First-principles data

According to LDA, barium-doped ZrO2 in the polar Pca2_1 phase, Ba on 3.12% of cation sites with compensating V_O on 1.56% of O sites ((001) film at +2% biaxial strain, one quasi-random Zr31BaO63 cell, uniform polarization reversal with oxygen crossing the cation planes, through Pbcm) (remark: the same calculation in r2SCAN+rVV10 missed its lab check; real films switch at far lower fields) has a forward intrinsic coercive field (maximum-slope estimate from the switching path) of 14.2 MV/cm and an intrinsic coercive field from max. dE/dP along the path, backward switching of 14.1 MV/cm.

At the LDA level, B-substituted wurtzite GaN (20.8% cation-site substitution) (stress-free, one quasi-random Ga38B10N48 cell, uniform polarization reversal through the layered hexagonal structure) (remark: the same calculation in r2SCAN+rVV10 missed its lab check; real films switch at far lower fields) shows a forward intrinsic coercive field (maximum-slope estimate from the switching path) of 40.3 MV/cm and an intrinsic coercive field from max. dE/dP along the path, backward switching of 39.5 MV/cm.

According to r2SCAN+rVV10, w-Al0.75Sc0.25N with 18.8% Ge and 6.25% compensating vacancies on the cation sublattice (stress-free, one quasi-random Al24Sc12Ge9N48 cell, uniform polarization reversal through the layered hexagonal structure) (remark: this method missed its lab check; real films switch at far lower fields) has a forward intrinsic coercive field (maximum-slope estimate from the switching path) of 19.9 MV/cm and an intrinsic coercive field from max. dE/dP along the path, backward switching of 20.9 MV/cm.

According to r2SCAN, ferroelectric orthorhombic (Pca2_1) HfO2 with 1.56% uncompensated oxygen vacancies (per O site) ((111) film at +2% biaxial strain, Hf32O63 cell, uniform polarization reversal with the polar and spacer layers swapping roles) (remark: the same calculation in r2SCAN+rVV10 missed its lab check; another path to the same state is lower; real films switch at far lower fields) has a forward intrinsic coercive field (maximum-slope estimate from the switching path) of 12.0 MV/cm and an intrinsic coercive field from max. dE/dP along the path, backward switching of 10.9 MV/cm.

At the PBEsol level, wurtzite AlN with La on 16.7% of the cation sites, with the dopants filling adjacent basal planes in turn (stress-free, Al40La8N48 cell, uniform polarization reversal through the layered hexagonal structure) (remark: the same calculation in r2SCAN+rVV10 missed its lab check; real films switch at far lower fields) shows a forward intrinsic coercive field (maximum-slope estimate from the switching path) of 31.4 MV/cm and an intrinsic coercive field from max. dE/dP along the path, backward switching of 31.5 MV/cm.

According to r2SCAN, scandium-doped Hf0.5Zr0.5O2 in the polar Pca2_1 phase, Sc on 6.25% of cation sites with compensating V_O on 1.56% of O sites (stress-free, one quasi-random Hf15Zr15Sc2O63 cell, uniform polarization reversal through the tetragonal structure) (remark: the same calculation in r2SCAN+rVV10 missed its lab check; real films switch at far lower fields) has a forward intrinsic coercive field (maximum-slope estimate from the switching path) of 11.6 MV/cm and an intrinsic coercive field from max. dE/dP along the path, backward switching of 10.9 MV/cm.

According to PBEsol, La-substituted wurtzite GaN (33.3% cation-site substitution) ((0001) film at +1% biaxial strain, one quasi-random Ga32La16N48 cell, uniform polarization reversal through the layered hexagonal structure) (remark: the same calculation in r2SCAN+rVV10 missed its lab check; real films switch at far lower fields) has a forward intrinsic coercive field (maximum-slope estimate from the switching path) of 33.3 MV/cm and an intrinsic coercive field from max. dE/dP along the path, backward switching of 28.0 MV/cm.

According to r2SCAN, polar orthorhombic (Pca21) ZrO2 with Sn on 25% of the cation sites (stress-free, one quasi-random Zr24Sn8O64 cell, uniform polarization reversal with the polar and spacer layers swapping roles) (remark: the same calculation in r2SCAN+rVV10 missed its lab check; real films switch at far lower fields) has a forward intrinsic coercive field (maximum-slope estimate from the switching path) of 5.6 MV/cm and an intrinsic coercive field from max. dE/dP along the path, backward switching of 5.4 MV/cm.

At the PBEsol level, barium-doped HfO2 in the polar Pca2_1 phase, Ba on 3.12% of cation sites with compensating V_O on 1.56% of O sites ((111) film at +3% biaxial strain, one quasi-random Hf31BaO63 cell, uniform polarization reversal with the polar and spacer layers swapping roles) (remark: the same calculation in r2SCAN+rVV10 missed its lab check; real films switch at far lower fields) shows a forward intrinsic coercive field (maximum-slope estimate from the switching path) of 9.5 MV/cm and an intrinsic coercive field from max. dE/dP along the path, backward switching of 10.3 MV/cm.

At the PBEsol level, Gd-substituted wurtzite AlN (33.3% cation-site substitution) ((0001) film at -1% biaxial strain, one quasi-random Al32Gd16N48 cell, uniform polarization reversal through the layered hexagonal structure) (remark: the same calculation in r2SCAN+rVV10 missed its lab check; real films switch at far lower fields) shows a forward intrinsic coercive field (maximum-slope estimate from the switching path) of 34.6 MV/cm and an intrinsic coercive field from max. dE/dP along the path, backward switching of 34.3 MV/cm.

According to r2SCAN, wurtzite AlN alloyed with Mg and Ti at 4.17% and 4.17% of the cation sites, respectively (stress-free, one quasi-random Al44Mg2Ti2N48 cell, uniform polarization reversal through the layered hexagonal structure) (remark: the same calculation in r2SCAN+rVV10 missed its lab check; real films switch at far lower fields) has a forward intrinsic coercive field (maximum-slope estimate from the switching path) of 28.1 MV/cm and an intrinsic coercive field from max. dE/dP along the path, backward switching of 27.8 MV/cm.

According to LDA, orthorhombic Pca2_1 HfO2:Zr with Zr on 25% of cation sites and the dopants put into adjacent cation planes in turn, the planes normal to the polar phase's c axis (stress-free, Hf24Zr8O64 cell, uniform polarization reversal through the tetragonal structure) (remark: the same calculation in r2SCAN+rVV10 missed its lab check; real films switch at far lower fields) has a forward intrinsic coercive field (maximum-slope estimate from the switching path) of 17.0 MV/cm and an intrinsic coercive field from max. dE/dP along the path, backward switching of 17.0 MV/cm.

According to r2SCAN+rVV10, bismuth-doped ZrO2 in the polar Pca2_1 phase, Bi on 18.8% of cation sites with compensating V_O on 4.69% of O sites (stress-free, one quasi-random Zr26Bi6O61 cell, uniform polarization reversal with oxygen crossing the cation planes, through Pbcm) (remark: this method missed its lab check; a more distorted form of the stress-free polar phase is lower; real films switch at far lower fields) has a forward intrinsic coercive field (maximum-slope estimate from the switching path) of 15.5 MV/cm and an intrinsic coercive field from max. dE/dP along the path, backward switching of 10.5 MV/cm.

According to r2SCAN+rVV10, ZrO2:Ce (Pca2₁, Ce on 6.25% of cation sites) ((111) film at 0% biaxial strain, one quasi-random Zr30Ce2O64 cell, uniform polarization reversal with the polar and spacer layers swapping roles) (remark: this method missed its lab check; real films switch at far lower fields) has a forward intrinsic coercive field (maximum-slope estimate from the switching path) of 8.9 MV/cm and an intrinsic coercive field from max. dE/dP along the path, backward switching of 8.9 MV/cm.

At the LDA level, Be-substituted wurtzite ZnO (25% cation-site substitution) (stress-free, one quasi-random Zn36Be12O48 cell, uniform polarization reversal through the layered hexagonal structure) (remark: the same calculation in r2SCAN+rVV10 missed its lab check; real films switch at far lower fields) shows a forward intrinsic coercive field (maximum-slope estimate from the switching path) of 27.1 MV/cm and an intrinsic coercive field from max. dE/dP along the path, backward switching of 27.0 MV/cm.

At the r2SCAN+rVV10 level, wurtzite Al0.75Sc0.25N with Zn on 4.17% of the cation sites and O on 4.17% of the anion sites (stress-free, one quasi-random Al34Sc12Zn2N46O2 cell, uniform polarization reversal through the layered hexagonal structure) (remark: this method missed its lab check; real films switch at far lower fields) shows a forward intrinsic coercive field (maximum-slope estimate from the switching path) of 18.4 MV/cm and an intrinsic coercive field from max. dE/dP along the path, backward switching of 17.6 MV/cm.